Computed values

CAM-B3LYP run on NaAlAsH (P63mc, no. 186) finished: computed minimum direct band gap = 6.069 eV, G_H = 26.67 GPa, E_VRH = 65.27 GPa, second-order elastic constant C11 = 110.3 GPa, second-order elastic constant C12 = 29.97 GPa, second-order elastic constant C13 = 16.59 GPa
HSE06 hybrid DFT run on MgTiO3 (Cmcm, no. 63), using the MgGeO3 cell parameters finished: computed minimum direct band gap = 3.574 eV [experiment: unstrained MgTiO3 (geikielite, R-3): band gap 3.7 eV]